Computed values

Within MS-B86bl, orthorhombic ScCoNi₂B₂ (Cccm, #66) (remark: doubtful: the cell and its end members may not have kept one structure) is found to have an energy of mixing ΔE_mix (reference states: ScCo₃B₂ and ScNi₃B₂, both in space group P6/mmm) of -19.41 meV atom⁻¹.